## lithia (Li2O) in Fm-3m, (110)-oriented surface, 14.6 Å thin film
HSE06 results
calculated bandgap energy: 4.78 eV
experiment: bulk Li2O (Fm-3m): band gap 8.0 eV (single crystal)

## InBiAg2S4 in Pmn2_1
HSE06 results
calculated largest spacing between adjacent energy levels near the Fermi level: 1.905 eV
calculated HOMO-LUMO energy gap ΔEHL: 1.905 eV

## Ti4Ru5Ga in P4/mmm, Al substituting for Ga, 1 in 4
PET-MAD-S 1.6 (machine-learned potential) results
substitution energy E_sub: -0.63 eV

## Ir3Hf2Mg(110) in P4/mmm, 8.9 Å thin film
MGGAC results
calculated bandgap energy: 0.00 eV

## Sc3P2Bi in P6_3/mmc, neutral Sc-on-Bi antisite defect, 36-atom simulation cell, with respect to the elemental phases
HSE06 results
remark: doubtful: it includes the strain energy of another functional's geometry
formation energy: 2.71 eV

## disilver trioxide (Ag2O3) in Fdd2, substitutional Pd impurity at the Ag site, site fraction 1/12
GW (G0W0@r2SCAN) results
calculated largest spacing between adjacent energy levels near the Fermi level: 0.678 eV
calculated HOMO-LUMO energy gap ΔEHL: 0.678 eV

## Co12CuPd3 in P-6m2
r2SCAN results
volume: 11.7 Å³/atom

## LiNa2TeF in P4/mmm
PET-MAD-S 1.6 (machine-learned potential) results
remark: doubtful: the cell and its end members may not have kept one structure
mixing enthalpy with respect to Pm-3m Na3TeF and Pm-3m Li3TeF: 32.25 meV per atom

## TiZr4Hf2N7 in Cm
BEEF-vdW results
density of states within about 0.4 eV of the Fermi energy: 0.350 states/eV per atom

## In8ZnAg3(111) in Pm-3m, 11.3 Å thin film
r2SCAN results
work function Φ: 4.08 eV

## AgCu2LiBa4As4 in Cm
HSE06 results
mixing enthalpy with respect to Amm2 Ba2LiCuAs2 and Amm2 Ba2CuAgAs2: -8.182 meV per atom

## La2O in P4/mmm, (110) surface, 5.1 Å film
PBEsol results
density of states within about 0.2 eV of the Fermi energy: 0.926 states/eV per atom

## B3NPAs in Cm
PBEsol results
remark: without LO-TO splitting
highest phonon wavenumber at q = 0 (without LO–TO splitting): 985 cm⁻¹

## RhIr3(0001) in P6_3/mmc, 4.4 Å thin film
PBEsol results
density of states within about 0.2 eV of the Fermi energy: 1.457 states/eV per atom

## HfS2 in R-3m
HSE12 results
calculated direct band gap: 3.155 eV

## In3BiSe6 in P2_1/m
LDA results
calculated largest spacing between adjacent energy levels near the Fermi level: 0.922 eV
calculated HOMO-LUMO energy gap ΔEHL: 0.922 eV